DFT results

According to r2SCAN+rVV10, InBi3Sb6 (R-3m) has a current spin polarization P (majority minus minority) of 0.00 %, a r.m.s. velocity on the Fermi surface of 11.90 10⁵ m/s, a lowest Drude plasma frequency in any crystal direction of 7.49 eV, a resistivity × mean free path (ρλ) of 10.9 10⁻¹⁶ Ω m², a resistivity–mean free path product along the most favorable axis of 10.9 10⁻¹⁶ Ω m² and a product of bulk resistivity and mean free path along the least favourable axis of 10.9 10⁻¹⁶ Ω m².